## bilayer of WSiGeN4 (N-Si-N-W-N-Ge-N from the bottom) in AbBcBbA CaAbAaC stacking, stacking written from the bottom layer up, anion sites capitalized
rev-vdW-DF2 results
remark: not checked against measurements
energy relative to AbBcBbA BcCaCcB stacking: -5.69 meV per unit cell
interlayer spacing between the facing atomic planes: 2.922 Å
electrostatic potential step (vacuum above minus below): -1151.8 mV
interlayer shear mode of rigid layers: 15.3 cm-1
interlayer breathing mode of rigid layers: 25.2 cm-1